First-principles data

Crystal; Symmetry; System; Method; Remark; Result
Mg2HgZn2Te5; Imm2; neutral Zn-on-Mg antisite, 30-atom cell; hybrid DFT (HSE06); -; "computed widest DOS gap near the Fermi level E_F 1.673 eV; computed E_LUMO − E_HOMO 1.673 eV"
tetragonal intermetallic TaPd(1 1 0) surface; P4/nmm, no. 129; 7.0 Å thin film; MGGAC; -; electronic DOS in a window of about ±0.2 eV centered on the Fermi energy 0.688 states/eV per atom
Mg2CdHgSe4; Cm; (010) surface, 10.7 Å film; hybrid DFT (HSE06); -; "⟨d_NN⟩ 2.563 Å; geometric slab thickness excluding atomic radii 9.062 Å; shortest nearest-neighbor distance 2.497 Å"
trigonal BaRhTeO₆(112̄0) surface; P312, no. 149; 10.5 Å thin film; DFT (r2SCAN); -; ionization potential (IP) 5.87 eV
orthorhombic thallium indium iodide (TlIn₄I₅); Immm, no. 71; neutral interstitial Cu (Cuᵢ), 30 atoms per supercell, pure elements as reference; PET-OMat-S (machine-learned potential); -; formation energy 1.34 eV
monoclinic Ga₇N₃P₄; Cm, no. 8; -; hybrid DFT (HSE06); -; computed E_LUMO − E_HOMO 0.000 eV
monoclinic intermetallic Sc₃Ir₆Al₂Ga₁₉; C2, no. 5; closely spaced dopants; r²SCAN+SOC; -; electronic DOS in a window of about ±0.4 eV centered on the Fermi energy 0.390 states/eV per atom
Y4Ni2Ru2Ga; Cm; -; optB88-vdW; -; electronic DOS in a window of about ±0.4 eV centered on the Fermi energy 0.760 states/eV per atom
monoclinic Cd₆SSe₃Te₂; Cm, no. 8; -; DFT (r2SCAN); -; "unit-cell parameter a 22.85 Å; b-axis lattice constant 4.414 Å; unit-cell parameter c 7.198 Å"
rhombohedral titanium molybdenum carbide (TiMoC₂); R3̄m, no. 166; -; DFT (r2SCAN); -; "unit-cell parameter a 3.056 Å; unit-cell parameter c 15.14 Å"
monoclinic intermetallic Ba₃Al₂Sn₃; P2₁/m, no. 11; neutral vacant Ba site (VBa) (12-fold site), cell size N_atoms = 32; DFT (PBEsol); doubtful; "net spin magnetic moment per cell 0.355 μ_B; max. atomic spin moment m_s 0.018 μ_B"
tetragonal intermetallic Mg₂ZrPt₃; P4/mmm, no. 123; neutral vacant Pt site (VPt) (next to 8 Mg and 4 Pt), cell size N_atoms = 24; MS-B86bl; -; electronic DOS in a window of about ±0.4 eV centered on the Fermi energy 0.505 states/eV per atom